Within DFT-LDA, a two-dimensional crystal of monoclinic TaHfTe$_4$ (P2/m) (1-layer-thick film) is found to have a vacuum work function of 4.74 eV.
The (010) surface of Nb2Se3 (P21/m) (3.4 Å film) was studied in DFT (PBE), where its vacuum work function equals 4.64 eV.
Within PBEsol+D3(BJ), the cubic CdSe (001) surface (Fm$\bar{3}$m) (17.2 Å thick film) is found to have a vacuum work function of 5.17 eV.
The (001) surface of Fe2CoNi (Cmcm) (4.1 Å film) was studied in DFT (PBEsol), where its vacuum work function equals 4.83 eV.
the cubic Pt$_3$V (111) surface (Pm$\bar{3}$m) (8.9 Å thick film) was studied in DFT (PBE), where its vacuum work function equals 5.21 eV.
the rhombohedral Ni$_2$LaSi (11$\bar{2}$0) surface (R$\bar{3}$m) (6.0 Å thick film) was studied in DFT (PBEsol), where its vacuum work function equals 3.71 eV.
Within WC, a thin (010)-oriented layer of RuTiO$_4$ (~13 Å slab cut parallel to {110} of the tetragonal parent structure, with Se occupying the outermost O sites) is found to have a vacuum work function of 4.91 eV.
In experiments on NiSi (Pnma), the work function is 4.84 eV (approximate value). The (010) surface of NiSi (Pmmn) (9.8 Å film) was studied in vdW-DF2, where its vacuum work function equals 4.86 eV.
A (001) film of PdGe (about 10 Å thick) was studied in rVV10, where its vacuum work function equals 4.70 eV.
Within DFT (PBEsol), the C14 Al$_2$Hf (10$\bar{1}$0) surface (P6$_3$/mmc) (4.5 Å thick film) is found to have a vacuum work function of 3.93 eV.
Within DFT (PBEsol), the (100) surface of Ca2Pd2Ge (Fdd2) (4.9 Å film) is found to have a vacuum work function of 3.42 eV.
the orthorhombic NiFeB$_2$ (010) surface (Amm2) (4.4 Å thick film) was studied in DFT (PBE), where its vacuum work function equals 4.70 eV.
the beta-Sn$_3$N$_4$ (0001) surface (5.2 Å thick film) was studied in DFT (PBE), where its vacuum work function equals 5.51 eV.
the rhombohedral Sn$_2$Ni$_2$ZrHf (11$\bar{2}$0) surface (R3m) (6.4 Å thick film) was studied in DFT-LDA, where its vacuum work function equals 4.51 eV.
As substituting for S in a sheet of GaSBr (12.5% As) was studied in HSE06 hybrid DFT, where its vacuum work function equals 6.22 eV.
the lacunar spinel GaMo$_4$S$_8$ (001) surface (F$\bar{4}$3m) (14.5 Å thick film) was studied in DFT (PBEsol), where its vacuum work function equals 5.02 eV.